We ran r²SCAN on Mg$_2$CdZnO$_4$ (space group I-42m, #121) and found that its self-trapped hole level depth is 0.64 eV and its hole self-trapping energy is 0.193 eV. When LiMoO2(AsO4) (space group Pna21) is calculated with r²SCAN, the self-trapped hole level depth is 2.06 eV and the hole self-trapping energy is 0.733 eV. When Y$_2$Zr$_2$O$_7$ (space group Fd-3m, #227) is calculated with r²SCAN, the self-trapped hole level depth is 1.89 eV, the hole self-trapping energy is 0.57 eV and the STH level depth on oxygen is 1.89 eV. When C5H9ON (space group P21/c) is calculated with r2SCAN+rVV10, the self-trapped hole level depth is 3.54 eV and the hole self-trapping energy is 0.375 eV. We ran r2SCAN+rVV10 on KS2O3 (space group Cc) and found that its self-trapped hole level depth is 2.04 eV and its hole self-trapping energy is 0.93 eV. When Zr$_3$GeO$_8$ (space group I-42m, #121) is calculated with r²SCAN, the self-trapped hole level depth is 1.36 eV and the hole self-trapping energy is 0.424 eV. We ran r2SCAN+rVV10 on α-Li$_3$BN$_2$ and found that its self-trapped hole level depth is 1.13 eV and its hole self-trapping energy is 0.26 eV. We ran r²SCAN on Y2MoO6 (space group C2/c) and found that its self-trapped hole level depth is 1.62 eV and its hole self-trapping energy is 0.55 eV. When Cs$_4$Ca$_3$F$_{10}$ (space group I4/mmm, #139) is calculated with r²SCAN, the self-trapped hole level depth is 4.20 eV and the hole self-trapping energy is 1.524 eV. We ran r²SCAN on Bi$_4$O$_7$ (space group P-1, #2) and found that its self-trapped hole level depth is 0.99 eV and its hole self-trapping energy is 0.41 eV. We ran r2SCAN+rVV10 on Rb$_2$(N$_3$)Br (space group P4/mbm, #127) and found that its self-trapped hole level depth is 1.05 eV and its hole self-trapping energy is 0.43 eV. We ran r²SCAN on bixbyite In2O3 (space group Ia-3) and found that its self-trapped hole level depth is 1.11 eV and its hole self-trapping energy is 0.338 eV. We ran r2SCAN+rVV10 on RbYCdS$_3$ (space group Cmcm, #63) and found that its self-trapped hole level depth is 1.24 eV and its hole self-trapping energy is 0.29 eV. When Ba2YBiO6 (space group R-3) is calculated with r²SCAN, the self-trapped hole level depth is 1.54 eV and the hole self-trapping energy is 0.408 eV. When MgB2O4 (space group C2/c) is calculated with r²SCAN, the self-trapped hole level depth is 2.35 eV and the hole self-trapping energy is 0.906 eV. When alpha-B$_2$O$_3$ (space group P3$_1$21, #152) is calculated with r²SCAN, the self-trapped hole level depth is 2.21 eV and the hole self-trapping energy is 0.83 eV. We ran r²SCAN on GaSiO3 (space group P-31m) and found that its self-trapped hole level depth is 1.87 eV, its hole self-trapping energy is 0.51 eV and its STH level depth on oxygen is 0.00 eV. We ran r²SCAN on Ca2ZrO4 (space group Pbam) and found that its self-trapped hole level depth is 1.52 eV, its hole self-trapping energy is 0.45 eV and its STH level depth on oxygen is 1.52 eV. When SrTeO$_4$ (space group Pbcn, #60) is calculated with r²SCAN, the self-trapped hole level depth is 2.58 eV and the hole self-trapping energy is 1.047 eV. When KLaSiS$_4$ (space group P2$_1$, #4) is calculated with r²SCAN, the self-trapped hole level depth is 1.62 eV and the hole self-trapping energy is 0.41 eV. When hexagonal InGaO$_3$ (space group P6$_3$/mmc, #194) is calculated with r2SCAN+rVV10, the self-trapped hole level depth is 1.50 eV and the hole self-trapping energy is 0.57 eV. When KTl(CN)$_4$ (space group I4$_1$/a, #88) is calculated with r²SCAN, the self-trapped hole level depth is 5.44 eV and the hole self-trapping energy is 2.15 eV. We ran r²SCAN on BaB$_2$Se$_6$ (space group Cmce, #64) and found that its self-trapped hole level depth is 0.44 eV and its hole self-trapping energy is 0.05 eV. We ran r2SCAN+rVV10 on AlAsO$_3$ (space group R-3, #148) and found that its self-trapped hole level depth is 1.52 eV, its hole self-trapping energy is 0.36 eV and its STH level depth on oxygen is 0.00 eV. We ran r2SCAN+rVV10 on In(IO$_3$)$_2$(OH)·H$_2$O (space group P-1, #2) and found that its self-trapped hole level depth is 2.55 eV and its hole self-trapping energy is 0.89 eV. We ran r2SCAN+rVV10 on C$_6$H$_9$AsO$_6$ (space group R3c, #161) and found that its self-trapped hole level depth is 1.89 eV and its hole self-trapping energy is 0.69 eV. When phenacite-type Ge$_3$N$_4$ is calculated with r²SCAN, the self-trapped hole level depth is 0.90 eV and the hole self-trapping energy is 0.286 eV. When Te$_2$SO$_7$ (space group Pmn2$_1$, #31) is calculated with r2SCAN+rVV10, the self-trapped hole level depth is 2.04 eV and the hole self-trapping energy is 0.509 eV. When (SF3)(BF4) (space group Pnma) is calculated with r2SCAN+rVV10, the self-trapped hole level depth is 5.69 eV and the hole self-trapping energy is 2.151 eV. We ran r²SCAN on ν-DyBO$_3$ (space group P-1, #2) and found that its self-trapped hole level depth is 2.85 eV and its hole self-trapping energy is 1.03 eV. We ran r2SCAN+rVV10 on BaTeF$_6$ (space group Fdd2, #43) and found that its self-trapped hole level depth is 4.34 eV and its hole self-trapping energy is 1.804 eV. We ran r²SCAN on Te$_2$O$_5$ (space group P2$_1$, #4) and found that its self-trapped hole level depth is 1.69 eV and its hole self-trapping energy is 0.441 eV.